Simulation summary

crystal	symmetry	case	expt.	theory	remark	formation energy [eV per atom]
Ti4ZrSe10	P-3m1	-	-	HSE06+D3(BJ)	doubtful: it includes the strain energy of another functional's geometry	-1.3
cubic titanium bismuth oxide TiBiO3	Pm-3m, no. 221	-	-	RPA@r2SCAN	-	-2.1
trigonal scandium titanium tin nitride Sc3TiSn2N2	P3m1, no. 156	-	-	RPA@r2SCAN	-	-1.3
cubic molybdenum copper telluride MoCu3Te4	P-43m, no. 215	-	-	mBEEF	doubtful: a missing or small moment may come from starting with too little spin, or none	-0.1
orthorhombic TiRuNi3Al3 intermetallic	Amm2, no. 38	-	-	r2SCAN+rVV10	doubtful: it includes the strain energy of another functional's geometry	-0.7
hexagonal MoIr2 intermetallic	P6/mmm, no. 191	-	-	TPSS	doubtful: it includes the strain energy of another functional's geometry	-0.1
rhombohedral Ti4AlC2N3	R3m, no. 160	-	-	DFT-r2SCAN	-	-1.5
rhombohedral LaB2C	R-3m, no. 166	-	-	MACE-MPA-0 (machine-learned potential)	-	-0.5
ferroelectric LiNbO3	R3c	-	formation enthalpy = -1365.2 kJ/mol (hexagonal, 298 K)	DFT (LDA)	doubtful: it includes the strain energy of another functional's geometry	-2.9
CuHg2GaS4	I-42m	-	-	vdW-DF3-opt2	doubtful: it includes the strain energy of another functional's geometry	-0.4
ScZn4As2	P42/mnm	-	-	DFT-HSE06	doubtful: it includes the strain energy of another functional's geometry	-0.2
monoclinic Pb5S2I6	C2/m, no. 12	-	-	SCAN	doubtful: it includes the strain energy of another functional's geometry	-0.8
rhombohedral magnesium hafnium nitride MgHf2N	R-3m, no. 166	started as R-3m	-	DFT-HSE06	doubtful: it includes the strain energy of another functional's geometry	-0.9
monoclinic GeH4	C2/c, no. 15	-	-	RPA@r2SCAN	-	0.3
hexagonal CoPtCu6 intermetallic	P-6m2, no. 187	-	-	r2SCAN+rVV10	-	0.0
ZrTi3Se8	R-3m	-	-	r2SCAN+D3(BJ)	-	-1.3
trigonal MgHg5S2Te4	P3m1, no. 156	-	-	DFT-r2SCAN	doubtful	-0.3
Ru2Co8Ni	C2/m	-	-	DFT-PBEsol	-	0.1
rhombohedral Mg4Hg3Se3Te4	R3m, no. 160	-	-	DFT-PBEsol	-	-0.6
orthorhombic W4Cr3ReSn4 intermetallic	Amm2, no. 38	-	-	DFT-PBEsol	-	0.1
tetragonal Hf5Ni3 intermetallic	P4/mmm, no. 123	-	-	PET-OMat-S (machine-learned potential)	-	-0.3
tetragonal cesium molybdenum oxide Cs3MoO8	I-42m, no. 121	-	-	BLYP	doubtful: it includes the strain energy of another functional's geometry	-1.2
hexagonal Co2Ge	P63/mmc	-	-	BEEF-vdW	-	-0.1
5H-BaVO3	-	-	-	DFT-PBEsol	-	-2.8